Relaxed structures from a DFT study of CHCHCCHCHCC adsorbed on Al-terminated NiAl(100)

They can include metastable forms and reference structures, such as a clean host or a free molecule. Learned potentials proposed many of the starting structures, and made any amorphous part.

A slab (Al48C7H4Ni36), relaxed in rev-vdW-DF2 with the first 48 atoms held:
95
Lattice="10.3862 0 0 -3.9947 9.5872 0 0 0 25" pbc="T T F"
Al 1.997 0.4 6
Al 5.992 1.198 6
Al -0.399 1.997 6
Al 3.595 2.796 6
Al 7.59 3.595 6
Al 1.198 4.394 6
Al 5.193 5.193 6
Al -1.198 5.992 6
Al 2.796 6.791 6
Al 6.791 7.59 6
Al 0.399 8.389 6
Al 4.394 9.188 6
Ni 0 0 7.44
Ni 3.995 0.799 7.44
Ni 7.989 1.598 7.44
Ni 1.598 2.397 7.44
Ni 5.593 3.196 7.44
Ni -0.799 3.995 7.44
Ni 3.196 4.794 7.44
Ni 7.19 5.593 7.44
Ni 0.799 6.392 7.44
Ni 4.794 7.19 7.44
Ni -1.598 7.989 7.44
Ni 2.397 8.788 7.44
Al 1.997 0.4 8.881
Al 5.992 1.198 8.881
Al -0.399 1.997 8.881
Al 3.595 2.796 8.881
Al 7.59 3.595 8.881
Al 1.198 4.394 8.881
Al 5.193 5.193 8.881
Al -1.198 5.992 8.881
Al 2.796 6.791 8.881
Al 6.791 7.59 8.881
Al 0.399 8.389 8.881
Al 4.394 9.188 8.881
Ni 0 0 10.321
Ni 3.995 0.799 10.321
Ni 7.989 1.598 10.321
Ni 1.598 2.397 10.321
Ni 5.593 3.196 10.321
Ni -0.799 3.995 10.321
Ni 3.196 4.794 10.321
Ni 7.19 5.593 10.321
Ni 0.799 6.392 10.321
Ni 4.794 7.19 10.321
Ni -1.598 7.989 10.321
Ni 2.397 8.788 10.321
Al 2.811 6.808 11.729
Al 0.385 8.431 11.747
Al 2.006 0.44 11.805
Al 5.986 1.184 11.759
Al -0.361 2.008 11.768
Al 3.588 2.772 11.774
Al 7.61 3.603 11.763
Al 1.19 4.371 11.759
Al 5.213 5.2 11.753
Al -1.237 5.977 11.767
Al 6.761 7.573 11.782
Al 4.4 9.157 11.763
Ni 8.021 1.578 13.104
Ni 3.205 4.795 13.061
Ni 0.772 6.423 13.068
Ni -1.647 8.012 13.139
Ni -0.001 0.007 13.191
Ni 5.603 3.183 13.165
Ni -0.734 3.965 13.316
Ni 7.146 5.552 13.329
Ni 2.408 8.776 13.275
Ni 4.013 0.856 13.371
Ni 1.644 2.459 13.427
Ni 4.778 7.129 13.374
Al 2.733 6.747 14.536
Al 0.395 8.377 14.545
Al 6.069 1.225 14.609
Al -0.423 1.95 14.626
Al 7.589 3.513 14.599
Al -1.211 5.895 14.592
Al 4.408 9.216 14.613
Al 1.99 0.431 14.733
Al 3.652 2.876 14.723
Al 1.245 4.524 14.659
Al 5.142 5.1 14.664
Al 6.766 7.596 14.665
C -1.904 8.187 15.53
C -0.876 7.271 15.954
C 2.009 5.62 16.24
C 4.093 4.109 16.282
C 0.321 7.606 16.673
C 3.231 5.097 16.809
C 1.505 6.83 16.854
H 4.866 3.786 16.997
H 0.286 8.525 17.279
H 2.19 7.278 17.59
H 3.534 5.554 17.768

A slab (Al48C7H4Ni36), relaxed in rev-vdW-DF2 with the first 48 atoms held:
95
Lattice="10.3862 0 0 -3.9947 9.5872 0 0 0 25" pbc="T T F"
Al 1.997 0.4 6
Al 5.992 1.198 6
Al -0.399 1.997 6
Al 3.595 2.796 6
Al 7.59 3.595 6
Al 1.198 4.394 6
Al 5.193 5.193 6
Al -1.198 5.992 6
Al 2.796 6.791 6
Al 6.791 7.59 6
Al 0.399 8.389 6
Al 4.394 9.188 6
Ni 0 0 7.44
Ni 3.995 0.799 7.44
Ni 7.989 1.598 7.44
Ni 1.598 2.397 7.44
Ni 5.593 3.196 7.44
Ni -0.799 3.995 7.44
Ni 3.196 4.794 7.44
Ni 7.19 5.593 7.44
Ni 0.799 6.392 7.44
Ni 4.794 7.19 7.44
Ni -1.598 7.989 7.44
Ni 2.397 8.788 7.44
Al 1.997 0.4 8.881
Al 5.992 1.198 8.881
Al -0.399 1.997 8.881
Al 3.595 2.796 8.881
Al 7.59 3.595 8.881
Al 1.198 4.394 8.881
Al 5.193 5.193 8.881
Al -1.198 5.992 8.881
Al 2.796 6.791 8.881
Al 6.791 7.59 8.881
Al 0.399 8.389 8.881
Al 4.394 9.188 8.881
Ni 0 0 10.321
Ni 3.995 0.799 10.321
Ni 7.989 1.598 10.321
Ni 1.598 2.397 10.321
Ni 5.593 3.196 10.321
Ni -0.799 3.995 10.321
Ni 3.196 4.794 10.321
Ni 7.19 5.593 10.321
Ni 0.799 6.392 10.321
Ni 4.794 7.19 10.321
Ni -1.598 7.989 10.321
Ni 2.397 8.788 10.321
Al 7.622 3.587 11.747
Al 1.202 4.388 11.743
Al 5.187 5.197 11.745
Al -1.235 5.999 11.734
Al 2.759 6.817 11.749
Al 2.017 0.412 11.796
Al 6.016 1.172 11.784
Al -0.355 1.983 11.752
Al 3.635 2.784 11.773
Al 6.752 7.588 11.763
Al 0.377 8.421 11.779
Al 4.379 9.178 11.795
Ni 3.183 4.811 13.074
Ni 5.703 3.194 13.209
Ni -0.753 3.993 13.155
Ni 7.142 5.557 13.201
Ni 0.695 6.387 13.189
Ni 6.392 9.573 13.209
Ni 4.052 0.867 13.335
Ni 8.094 1.64 13.276
Ni 1.739 2.47 13.339
Ni 4.639 7.127 13.339
Ni -1.697 7.958 13.287
Ni 2.357 8.754 13.326
Al 1.995 0.396 14.615
Al 6.082 1.211 14.616
Al -0.292 2 14.559
Al 5.139 5.139 14.613
Al -1.259 5.959 14.556
Al 2.643 6.705 14.633
Al 6.683 7.562 14.582
Al 0.324 8.387 14.583
Al 4.398 9.19 14.62
Al 3.709 2.872 14.696
Al 7.657 3.613 14.675
Al 1.23 4.437 14.652
C 4.216 4.103 16.227
C -1.875 4.614 16.182
C 1.997 5.373 16.33
C -1.064 5.401 16.741
C 3.286 4.989 16.819
H 5.037 3.821 16.904
C 1.222 6.167 17.273
C -0.142 6.211 17.437
H 3.572 5.427 17.792
H 1.796 6.785 17.979
H -0.555 6.893 18.187
